Computed values

AuKSe (Cmcm), interstitial hydrogen (H$_{\mathrm{i}}$) by DD-RSH-CAM -> E(+1/-1) - E$_{VBM}$ 1.85 eV, E$_{CBM}$ - E(+1/-1) 1.65 eV